Computed values

rev-vdW-DF2 run on an adatom of Cl on free-standing monolayer SnO finished: ground-state charge for electron chemical potential at midgap = -1 e
r²SCAN on r²SCAN+rVV10 geometries run on isolated slab with 4 metal-atom layers built from bulk P42/nmc Hf0.5Zr0.5O2 in the (001) orientation, indices based on a 3.6 × 3.6 × 5.2 Å unit cell, layered Hf/Zr ordering, 2 adsorbed H2O per face, 26 Å² surface cell (remark: the same calculation in r2SCAN+rVV10 missed its lab check; the bare film is only metastable; it may have no barrier to the lower form; only metastable) finished: ΔE per adsorbed H2O with respect to the clean film (negative when adsorption is favored) = -1.146 eV
LAK on r²SCAN geometries run on β-Ga2O3 (C2/m) containing Ce_Ga defects at 6.3×10²⁰ cm⁻³ (1.67% of all Ga sites), periodic neutral impurity centers, 6 O in the first coordination shell, pristine r2SCAN lattice vectors, non-SOC calculation (remark: not checked against measurements; dopant states pin the Fermi level, so the carrier count is an estimate) finished: rigid-band Fermi level above the CBM of the pristine host at the same electron density = 0.355 eV, density of states at the Fermi energy for a rigid-band model of the pristine host with equal electron density = 7e+20 per eV per cm³
ωB97M-V/SMD//B3LYP-D4 run on the aqueous cleavage of the Si-O bond of Si(CH2NH2)(OH)2-OSiH3 (a cluster model of a low-k film or a silane's monolayer) by water (helped by H3PO4), 3 further explicit waters, etchant at 1 mol/L, associative path (remark: this method missed its lab check) finished: log k2 (Eyring, per bond, k2 in M⁻¹ s⁻¹, 25 °C, infinite dilution) = 9.4
rev-vdW-DF2//r²SCAN+rVV10 run on β-Si3N4(0001) terminated with 6.0 NH2/nm² and 6.0 NH/nm², etch step (*N)2(*NH)Si(NH2) + HF(g) + MeOH(g) → (*N)2(*NH)SiF + CH3OH(g) + NH3(g) (HF replacing NH2, with MeOH as the proton's relay), A = 1.50 nm² per surface cell (remark: not checked against measurements) finished: reaction energy at infinite separation of both reactants and products = -0.95 eV, energy of the adsorbed products relative to the separated reactants, before desorption = -1.67 eV, desorption energy (E_des) of both product molecules = 0.72 eV
DFT (r2SCAN) run on amorphous In-Ga-Zn oxide (In:Ga:Zn = 5:1:6), O atom (bonded to 1 In and 3 Zn; to 2 In and 2 Zn without the defect; 2.31 Å from the defect) at an O vacancy holding two H (charge +2; as one H on metal and a hydroxyl; the missing O was bonded to 4 Zn; nearest metals Zn at 1.9 Å, Zn at 1.9 Å, Zn at 2.0 Å, Zn at 2.0 Å and Ga at 3.6 Å) (remark: such values missed their lab check; a learned potential made the glass) finished: C_Q(¹⁷O) = -2.19 MHz, quadrupole asymmetry parameter η = 0.49
ωB97M-V//r²SCAN+rVV10 run on H-covered 3C-SiC(001)-2×1, reaction NH3(g) + H* → NH2* + H2(g) (exchange with a surface group; the two bonds swap partners) at a surface Si atom, 1.52 nm² cell (remark: not checked against measurements) finished: activation barrier relative to the adsorbed state = 1.74 eV, energy of the transition state above the separated reactants = 1.47 eV, reverse barrier height with respect to the products in their adsorbed state = 1.85 eV, overall kinetic barrier for reaction and desorption (largest cumulative climb between any state and a later one) = 1.74 eV
binary-encounter-Bethe (BEB) theory on G0W0 levels//ωB97X-D3(BJ) run on gaseous AuMe3, name: trimethylgold (remark: not checked against measurements) finished: peak total electron-impact ionisation cross-section = 17.0 Å², electron energy at the peak of the ionisation cross section = 72 eV